{"compound": "CrAgRb2S4", "space_group": "Fddd, No. 70", "method": "r2SCAN+rVV10", "theoretical bandgap energy [eV]": 0.15}
{"compound": "TbRbGeBr6", "space_group": "P312, No. 149", "method": "HSE06", "remark": "4f levels left out", "theoretical bandgap energy [eV]": 4.33}
{"compound": "PaLi3S4", "space_group": "P2/c, No. 13", "method": "HSE06", "theoretical bandgap energy [eV]": 2.77}
{"compound": "AcCoSbO6", "space_group": "C2", "method": "HSE06", "theoretical bandgap energy [eV]": 3.13}
{"compound": "C10H4Cl6N2", "space_group": "C2/c", "method": "HSE06", "theoretical bandgap energy [eV]": 4.09}
{"compound": "AlAu4La2Ge3", "space_group": "P-4m2, No. 115", "method": "r²SCAN", "theoretical bandgap energy [eV]": 0.00}
{"compound": "NaLiCO3", "space_group": "P-62m", "method": "HSE06", "theoretical bandgap energy [eV]": 6.32}
{"compound": "GaBa", "space_group": "I4/mmm, No. 139", "method": "r²SCAN", "theoretical bandgap energy [eV]": 0.00}